Computed values

According to r2SCAN+rVV10, the (101) surface plane of V2Mn3Al [#123] (8.2 Å thin film) (remark: doubtful) has a calculated band gap of 0.00 eV.

According to DFT (PBEsol), Se_P (next to 2 Al and 2 In) in In4Al2N3P3 [#8] (1-in-9 replacement) has a density of states within about 0.4 eV of the Fermi level of 0.088 states/eV per atom.

At the PET-OMat-S (machine-learned potential) level, Sc5AgSe8 [F-43m] shows a volume of 25.7 Å³ per atom.

At the HSE06 hybrid DFT level, the (110) surface plane of MgAgBi [#216] (7.0 Å thin film) shows a calculated band gap of 0.00 eV.

According to r2SCAN meta-GGA, the (11-20) surface plane of LiN3 [#166] (8.1 Å thin film) has a mean distance to the nearest neighbour of 1.405 Å, a distance between the film's outermost nuclei of 6.572 Å and a shortest distance between two atoms of 1.175 Å.

At the BEEF-vdW level, the (110) surface plane of Ti5NbCo4 [#123] (8.3 Å thin film) (remark: doubtful) shows a work function of 4.25 eV.

According to DFT (PBEsol), O_i^{0} in BaZn2Si2 [#139] (25 atoms/cell) has a density of states within about 0.4 eV of the Fermi level of 0.240 states/eV per atom.

At the r2SCAN meta-GGA level, Mg10Ag12CdPb [#12] shows a volume of 18.5 Å³ per atom.

According to PET-OMat-S (machine-learned potential), Fe_Ni in LaRh2NiB [#10] (1-in-6 replacement) has a substitution energy of 0.93 eV.

At the HSE06 hybrid DFT level, the (10-10) surface plane of SrCu3Si2 [#194] (7.0 Å thin film) shows a calculated band gap of 0.00 eV.

According to EAM (force field), MoPt2Ag [#123] (remark: without LO-TO splitting) has a highest zone-center phonon frequency of 197 cm⁻¹.

At the HSE06+D3(BJ) level, P_Se (site 4 of 4) in VMo2NbSe8 [#187] (1-in-24 replacement) shows a largest spin moment on one atom of 1.194 μB.

According to DFT (PBEsol), Zn_Mg^{0} (next to 1 Au, 3 Mg and 12 Zn) in Mg3AuZn8 [#8] (36-atom host supercell, chemical potentials taken from the elemental phases) has a formation energy of 0.70 eV.

At the HSE06 hybrid DFT level, ordered In0.25Al0.75As0.125Sb0.875 [#156] shows a calculated widest gap near the Fermi level of 0.613 eV and a calculated gap between filled and empty levels of 0.613 eV.

According to MS0, the (100) surface plane of ordered In0.4Ga0.6P0.8As0.2 [#44] (8.0 Å thin film) has a calculated smallest direct gap of 1.688 eV.

According to DFT (PBEsol), the (11-20) surface plane of ordered Ga0.5Al0.5P0.75As0.25 [#156] (9.7 Å thin film) has a calculated band gap of 1.51 eV.